Calculated properties

amorphous InGaZnO4 (cooled at 270 K/ps), O atom (bonded to 1 In and 3 Zn at 1.93 to 2.16 Å), defect-free, quenched sample 1; r²SCAN with semicore states (remark: such values missed their lab check; a learned potential made the glass); electric quadrupole coupling constant C_Q of the O-17 nucleus -1.07 MHz